Computed values

CuGa2Se4 (P-42m, No. 111)
functional: r2SCAN
unscreened Drude plasma frequency ħω_p: 2.63 eV
lowest principal unscreened plasma frequency: 1.78 eV
lowest-energy plasmon: 1.38 eV
width of the transparency window above the plasmon: 0.00 eV
solar absorptance of an opaque sample: 72 %
visible transmittance T_vis at a film thickness of 10 nm: 83 %

KYb(CO3)2 (C2/c, No. 15)
functional: r2SCAN
electron effective mass me* along the b direction: 16 m₀
electron effective mass at 9° from the a axis: 21 m₀

Y3Co4Al4 (I-43m, No. 217)
functional: r2SCAN
density of states at the Fermi level: 0.71 per eV per atom

RbKNaF4 (Cmc2_1, No. 36)
functional: HSE06
highest F on-site moment magnitude within atom-centered spheres: 0.48 μ_B

Y2PS (P4/mmm, No. 123)
functional: r2SCAN
density of states at the Fermi level: 0.29 per eV per atom

ScTiCu4GaAl (P4/mmm, No. 123)
functional: r2SCAN
principal EFG component Vzz at the Ga site: -0.33 ×10²¹ V/m²
gallium electric field gradient (EFG) asymmetry parameter: 0.00
magnitude of e²qQ/h at the Ga site: 1.37 MHz
highest-frequency Ga NQR line: 0.684 MHz
principal EFG component Vzz at the Al site: -0.12 ×10²¹ V/m²
aluminum electric field gradient (EFG) asymmetry parameter: 0.00

AsN4S4F5 (P21/m)
functional: r2SCAN+rVV10 shifted to the HSE06 gap
refractive index extrapolated to infinite wavelength: 2.03
ε∞: 4.13
refractive index n (λ = 589 nm): 2.25
long-wavelength birefringence: 0.613
birefringence Δn at 589 nm: 0.901
photon energy at which the direct absorption coefficient reaches 1 μm⁻¹: 2.64 eV

Ca3Ir2As4 (C2/m)
functional: r2SCAN
lightness in the CIE L*a*b* color space: 72
a* (CIELAB colour): -1
colour coordinate b*: 2
C*ab: 3